Q: What does hybrid DFT (HSE06) give for near-interface oxygen vacancy in a-La2O3/a-SiO2 (d = 6.0 Å from interface 1 into a-SiO2, local coordination 2 × Si) (remark: one site in one model; a metastable level; this method missed its lab check)?
A: The ε_vert(-2→-1) − E_VBM(a-La2O3) is 2.94 eV, the relaxation energy after the vertical transition from charge -2 to -1 is 1.37 eV and the mass-weighted structural difference between the equilibrium geometries in charge states -1 and -2 is 3.2 amu^½ Å.